Simulation summary

Within r2SCAN+U, Ca₅FeSi₆O₁₈ (space group P1̄, no. 2) (300 K) is found to have a cutoff frequency for 50% of the phonon heat transport of 65 cm-1 and a cutoff frequency for 90% of the phonon heat transport of 279 cm-1. AlPoBr (space group P2₁/c, no. 14) (600 K) was studied in r2SCAN+rVV10, where its cutoff frequency for 50% of the phonon heat transport equals 24 cm-1 and its cutoff frequency for 90% of the phonon heat transport equals 252 cm-1.